crystal; case; functional; remark; result
gas-phase EI fragmentation GeCl3(O2CH) + e⁻ → [GeCl2(O2CH)]⁺ + Cl + 2e⁻; -; r2SCAN-D4//ωB97X-D3(BJ); not checked against measurements; thermochemical threshold energy at 0 K 11.39 eV
Si0.5Ge0.5 (001) 2x1, clean, fully strained to Si, in-plane strain −2.0%; reaction PH3(g) → PH2* + H* (dissociative adsorption) at the two atoms of one dimer (bare Ge and bare Ge), surface supercell of 2.36 nm²; transition-state theory on rev-vdW-DF2//r2SCAN+rVV10; "r2SCAN+rVV10 missed its lab check on barriers; one random arrangement of the alloy; the adsorbed state is at another site"; "log10 of the rate constant of crossing the barrier in s⁻¹ (from the adsorbed state, 400 °C) 3.9; log10 of the rate constant of crossing the barrier in s⁻¹ (from the adsorbed state, 600 °C) 5.9; log10 of the rate constant of crossing the barrier in s⁻¹ (from the adsorbed state, 800 °C) 7.1; log10 of the rate constant of crossing the barrier in s⁻¹ (from the adsorbed state, 1000 °C) 8.0"
a shorted capacitor of polar (Pca21) Hf0.5Zr0.5O2 (001) between Hf-ended HfN(111) electrodes; 8 cation planes thick, ordered alloy, rock-salt HfN strained to fit the film, abrupt single-domain model, polarization counted from cubic fluorite, at the interface that the polarization points toward; r2SCAN+rVV10; "not checked against measurements; the electrode is strained by up to 5.3%; the film became distorted at an interface; the film reconstructed here"; "distance from the film's outermost cations to the electrode's first plane 2.77 Å; buckling of the electrode's first plane 0.25 Å; Bader charge of the nearer half of the electrode 5.38 e/nm²; mean Bader charge of the film's outermost O -1.39 e; greatest height of the film's O beyond its outermost cations 1.50 Å"
subsurface P_i in CuAl2(001) (θ phase, Al termination); areal phosphorus concentration 1.4 nm⁻², lowest-energy configuration with the atom 2.15–4.3 Å below the surface; BEEF-vdW on rescaled rev-vdW-DF2 geometries; "the same calculation in rev-vdW-DF2 missed its lab check on pure metals; a whole plane shifted sideways, so it may depend on the slab's size; metastable, as a structure with a displaced host atom lies lower"; "absorption energy (P taken from gaseous PH3 minus 3/2 H2, negative if exothermic) 1.24 eV; energy relative to P on the surface 2.65 eV"